Computed values

Calculations on Bi2AgCsO4 (No. 12) with r2SCAN+rVV10 yield a shortest Ag–O distance of 2.03 Å, a shortest Bi–O distance of 2.11 Å and a shortest Cs–O distance of 2.98 Å. Calculations on PtLa2Na2O6 (No. 5) with DFT (r2SCAN) yield a shortest Pt–O distance of 2.02 Å, a shortest Na–O distance of 2.33 Å and a shortest La–O distance of 2.36 Å. Calculations on ZrS3 (No. 63) with r2SCAN+rVV10 yield a nearest-neighbour S–S distance of 2.07 Å and a shortest Zr–S distance of 2.61 Å. Calculations on GaCa2NaCl6 (No. 146) with r2SCAN+rVV10 yield a shortest Ca–Cl distance of 2.70 Å, a shortest Na–Cl distance of 2.78 Å and a shortest Ga–Cl distance of 2.92 Å. Calculations on Zn11AgMg17 (No. 8) with DFT (r2SCAN) yield a nearest-neighbour Zn–Zn distance of 2.57 Å, a shortest Ag–Zn distance of 2.65 Å, a shortest Mg–Ag distance of 2.80 Å, a shortest Mg–Zn distance of 2.80 Å and a nearest-neighbour Mg–Mg distance of 2.95 Å. Calculations on PaCuPb2S5 (No. 36) with DFT (r2SCAN) yield a shortest Cu–S distance of 2.29 Å, a shortest Pa–S distance of 2.61 Å and a shortest Pb–S distance of 2.83 Å. With DFT (r2SCAN), we obtain for Rh2Ru3FeTi2B2 (No. 10) a shortest Ru–B distance of 2.13 Å, a shortest Rh–B distance of 2.16 Å, a shortest Ti–B distance of 2.48 Å, a shortest Fe–Rh distance of 2.54 Å and a shortest Fe–Ru distance of 2.54 Å. With DFT (r2SCAN), we obtain for Nb2Co7 (Fmmm) a nearest-neighbour Co–Co distance of 2.23 Å and a shortest Nb–Co distance of 2.63 Å.